Simulation summary

- Cd4SSe3 (Pmm2), As substituting for S, 1 in 4: HSE06 hybrid DFT (remark: doubtful: it includes the strain energy of another functional's geometry) ΔE_sub 2.6 eV
- ScInF4 (P-1), titanium substitutional on scandium, sublattice concentration 1/6: MACE-MPA-0 (machine-learned potential) ΔE_sub 2.4 eV
- ZrAg5 (C2/m), gold substitutional on silver (next to 12 Ag), sublattice concentration 1/30: SOGGA11 (remark: doubtful: it includes the strain energy of another functional's geometry) ΔE_sub -0.1 eV
- TiVRu (I4mm), Nb substituting for Ti, 1 in 9: r2SCAN meta-GGA ΔE_sub 0.5 eV
- B11 TiAu, zirconium substitutional on gold, sublattice concentration 1/16: PET-OMAD-S (machine-learned potential) ΔE_sub 1.2 eV
- Sr2Cu3Ga4Ge (P-4m2), In substituting for Ge, 1 in 4: WC (remark: doubtful: it includes the strain energy of another functional's geometry) ΔE_sub 0.2 eV
- LaPd8Cu4 (C2/m), gold substitutional on palladium (12-fold site), sublattice concentration 1/16: PET-OMAD-S (machine-learned potential) ΔE_sub -0.2 eV
- TiV5W2 (I4/mmm), Zr substituting for Ti, 1 in 4: MACE-MPA-0 (machine-learned potential) ΔE_sub 0.8 eV
- ScNi2 (Fd-3m), Mg substituting for Sc, 1 in 8: MACE-MPA-0 (machine-learned potential) ΔE_sub 0.6 eV
- Ta6Nb2CN3 (P2/m), Mo substituting for Nb, 1 in 4: DFT (PBEsol) ΔE_sub 0.9 eV
- ThIr2Ge2 (Cmme), tin substitutional on germanium (5-fold site), sublattice concentration 1/12: HSE06 hybrid DFT ΔE_sub 0.9 eV
- RbSnBi (P6_3mc), gallium substitutional on tin, sublattice concentration 1/8: mBEEF (remark: doubtful: it includes the strain energy of another functional's geometry) ΔE_sub 0.5 eV